Calculated properties

We ran r2SCAN on Ba₂Pd₁₇ (space group #166) and found that its interband ε2 (3 eV) is 11 and its interband ε2 (5 eV) is 5.6. When Ta₂Cu (space group #139) is calculated with r2SCAN, the interband ε2 (0.5 eV) is 52, the interband ε2 (0.75 eV) is 44, the interband ε2 (1 eV) is 37, the interband ε2 (1.25 eV) is 34, the interband ε2 (1.5 eV) is 26 and the interband ε2 (2 eV) is 19. When Y₃MgIr₈ (space group #160) is calculated with r2SCAN, the interband ε2 (3 eV) is 13 and the interband ε2 (5 eV) is 7.1. When Y6IrSi2 (space group P-62m) is calculated with r2SCAN, the interband ε2 (3 eV) is 13 and the interband ε2 (5 eV) is 7.3. We ran r2SCAN on BaRhSnGe (space group #129) and found that its interband ε2 (3 eV) is 8.3 and its interband ε2 (5 eV) is 5.8. When BaPd3Zn2 (space group P6/mmm) is calculated with r2SCAN, the interband ε2 (3 eV) is 8.9 and the interband ε2 (5 eV) is 4.9. We ran r2SCAN on Sc₄GeC₂As (space group #187) and found that its interband ε2 (3 eV) is 8.4 and its interband ε2 (5 eV) is 7.9. We ran r2SCAN on LaPt2Al2 (space group P4/nmm) and found that its interband ε2 (0.5 eV) is 71, its interband ε2 (0.75 eV) is 49, its interband ε2 (1 eV) is 32, its interband ε2 (1.25 eV) is 20, its interband ε2 (1.5 eV) is 17 and its interband ε2 (2 eV) is 11. We ran r2SCAN on LaMg3In2 (space group Immm) and found that its interband ε2 (0.5 eV) is 39, its interband ε2 (0.75 eV) is 36, its interband ε2 (1 eV) is 37, its interband ε2 (1.25 eV) is 36, its interband ε2 (1.5 eV) is 38 and its interband ε2 (2 eV) is 31. When YAsS (space group #139) is calculated with r2SCAN, the interband ε2 (0.5 eV) is 0.29, the interband ε2 (0.75 eV) is 0.51, the interband ε2 (1 eV) is 4.4, the interband ε2 (1.25 eV) is 12, the interband ε2 (1.5 eV) is 6.0 and the interband ε2 (2 eV) is 3.3. When Na₂Cu₂Se₃ (space group #12) is calculated with r2SCAN, the interband ε2 (3 eV) is 1.6 and the interband ε2 (5 eV) is 5.0. We ran r²SCAN+rVV10 on La₅AsS₅ (space group #12) and found that its interband ε2 (3 eV) is 2.6 and its interband ε2 (5 eV) is 6.0.